{"formula": "bare Co(0001)", "case": "surface Co atom (bonded to H and 9 Co, and to Si of the adsorbate; 0.1 Å above the adsorbate-free surface's top heavy atom; one of 4 alike) beside reacted Si2H6 (split into H4Si2 (on Co) and 2 × H (on Co)), coverage 1.19 per nm²", "xc": "PBEsol ΔSCF on r2SCAN+rVV10 geometries", "remark": "its lab check passed, but had no case like this; other products may be lower; about the mean of a spin-split line", "Co 2p3/2 BE shift from the substrate signal [eV]": -0.05}
{"formula": "CoSi2(111) (bare, Si-Co-Si termination)", "case": "surface Co atom (bonded to 7 Si, and to Si of the adsorbate; 0.6 Å below the adsorbate-free surface's top heavy atom) beside intact adsorbed SiH2, coverage 0.91 per nm²", "xc": "PBEsol ΔSCF on r2SCAN+rVV10 geometries", "remark": "its lab check passed, but had no case like this", "Co 2p3/2 BE shift from the substrate signal [eV]": -0.11}